Computed values

## TaN (P6̄2m), Mo in an interstitial position
r2SCAN meta-GGA results
net Bader charge of molybdenum: -0.18 e
magnetic moment on the Mo atom: 0 μB
relaxation volume ΔV_rel: 21.4 Å^3
closest Mo-N contact: 2.17 angstrom
closest Mo-Ta contact: 2.32 angstrom

## an extra Mo atom in amorphous TeO2, charge 0, mean over cells' lowest sites
r2SCAN meta-GGA results
remark: a learned potential made the glass
Mo Bader charge: 2.81 e
M_tot: 0.0 μB

## clean Mo(110), surface Mo atom (bonded to 10 Mo, and to 2 C and Pt of the adsorbate; 0.1 Å above the adsorbate-free surface's top heavy atom) beside intact adsorbed Pt(MeCp)Me3, 0.89 nm⁻² coverage
r2SCAN on r2SCAN+rVV10 geometries results
remark: partly dissociated, with a bond stretched by over 18%
initial-state Bader charge of Mo (no core hole): 0.36 e
QTAIM charge of Mo in the presence of the core hole, including the hole's charge: -0.09 e

## TiSi₂ (Fddd), added Mo atom, in a Ti site, the original Ti pushed off it
r2SCAN meta-GGA results
net Bader charge of molybdenum: 0.10 e
magnetic moment on the Mo atom: 0 μB
relaxation volume ΔV_rel: 21.2 Å^3
closest Mo-Si contact: 2.50 angstrom
closest Mo-Ti contact: 2.52 angstrom